Computed values

Calculations on RhCo intermetallic [P-6m2, No. 187] (+1% (0001) biaxial strain) with DFT (PBE) yield a density of states within about 0.2 eV of the Fermi level of 1.041 states/eV per atom, a mean Fermi velocity of 3.694 10⁵ m/s, a spin polarisation near the Fermi level of -29.80 %, a largest spin moment on one atom of 2.040 μB, an energy relative to the unstrained cell of 2.955 meV/atom and a mean in-plane stress, positive in tension of 4.094 GPa.
With DFT-LDA, we obtain for rock-salt VC (+2% (001) biaxial strain) a density of states within about 0.2 eV of the Fermi level of 0.559 states/eV per atom, a mean Fermi velocity of 4.699 10⁵ m/s, an energy relative to the unstrained cell of 15.28 meV/atom and a mean in-plane stress, positive in tension of 14.63 GPa.
With DFT (PBE), we obtain for LuNi4Sn intermetallic [F-43m, No. 216] (+0.5% (001) biaxial strain) a density of states within about 0.2 eV of the Fermi level of 0.858 states/eV per atom.
With LDA (VWN), we obtain for K [R-3m] (remark: doubtful: the k-mesh, or the interpolation on it, may be too coarse) a density of states within about 0.2 eV of the Fermi level of 0.798 states/eV per atom and a mean Fermi velocity of 7.208 10⁵ m/s.
Calculations on SbPS4 [P3m1, No. 156] with PBE+D3(BJ) yield a density of states within about 0.2 eV of the Fermi level of 0.500 states/eV per atom.
With WC, we obtain for MnCoSn2 intermetallic [Fm-3m, No. 225] (-2.4% (111) biaxial strain) (remark: not the ground state) a density of states within about 0.2 eV of the Fermi level of 0.741 states/eV per atom, a mean Fermi velocity of 2.285 10⁵ m/s, a spin polarisation near the Fermi level of 50.35 % and a largest spin moment on one atom of 0.337 μB.
With rev-vdW-DF2, we obtain for TaSnPtS6 (tantalum tin platinum sulfide) [P3m1, No. 156] (pressurized to 2 GPa) a density of states within about 0.2 eV of the Fermi level of 0.232 states/eV per atom.
Calculations on ScBiFe2O6 (scandium bismuth iron oxide) [C2/m, No. 12] with DFT (PBEsol) yield a density of states within about 0.2 eV of the Fermi level of 0.548 states/eV per atom, a spin polarisation near the Fermi level of -50.00 % and a largest spin moment on one atom of 1.805 μB.
Calculations on Ce2RuAlO6 (cerium ruthenium aluminum oxide) [P4/mmm, No. 123] with DFT (PBE) yield a density of states within about 0.2 eV of the Fermi level of 1.275 states/eV per atom, a spin polarisation near the Fermi level of 79.87 % and a largest spin moment on one atom of 0.824 μB.
With DFT-LDA, we obtain for Ge2SbAuO5 [P3m1, No. 156] a density of states within about 0.2 eV of the Fermi level of 0.353 states/eV per atom.
With DFT-LDA, we obtain for In2NAs [P-4m2, No. 115] (remark: doubtful) a density of states within about 0.2 eV of the Fermi level of 0.151 states/eV per atom.
Calculations on MgCu2 [Fd-3m] with LAK yield a density of states within about 0.2 eV of the Fermi level of 0.410 states/eV per atom.